Computed values

NbSi2 growth on the Si-terminated NbSi2(10-12) surface by thermal ALD with sequential pulses of Nb(N(CH3)2)5, SiHCl3 and finally H2, doses: 10 Pa for 2 s then 100 Pa for 10 s then 100 Pa for 10 s, with 5 s purges; a mean-field microkinetic model on r2SCAN+rVV10//rev-vdW-DF2 (worse than guessing on published processes) (remark: this model missed its lab check; growth from the precursor alone may be false; the model has no sink for the precursor's carbon, so any that stays limits growth; saturation is unsure, as dense layers rebuild the surface; no growth of NbSi2, with solid Si3N4 favoured; that may be false, as this functional puts deposition too far uphill); net Nb atom uptake per ALD cycle at 100 °C 0.00 atoms/nm²; net Si atom uptake per ALD cycle at 100 °C 0.00 atoms/nm²; net Nb atom uptake per ALD cycle at 200 °C 0.00 atoms/nm²; net Si atom uptake per ALD cycle at 200 °C 0.00 atoms/nm²; net Nb atom uptake per ALD cycle at 300 °C 0.11 atoms/nm²; net Si atom uptake per ALD cycle at 300 °C 0.21 atoms/nm²